DFT-r2SCAN gives AlN (P63mc) (wurtzite structure, under a constant hydrostatic tension of 2 GPa, in tension along [2-1-10], other stresses relaxed, stress and strain counted from the hydrostatic state) an Al-N bond length (most elongated bond of this type) under a tensile strain of 0% of 1.893 angstrom, an Al-N bond length (most elongated bond of this type) under a tensile strain of 1% of 1.899 angstrom, an Al-N bond length (most elongated bond of this type) under a tensile strain of 2.5% of 1.908 angstrom, an Al-N bond length (most elongated bond of this type) under a tensile strain of 5% of 1.924 angstrom, an Al-N bond length (most elongated bond of this type) under a tensile strain of 7.5% of 1.941 angstrom and an Al-N bond length (most elongated bond of this type) under a tensile strain of 10% of 1.959 angstrom.